Computed values

When Pt2Ge [P63/mmc, hexagonal] (at 5 GPa) is calculated with PET-OMAD-S (machine-learned potential), the volume per atom is 14.8 A^3/atom. We ran PBEsol on CdZn2SeTe2 [Cm, monoclinic] (-1.2% biaxial strain in the (010) plane) and found that its volume per atom is 27.4 A^3/atom.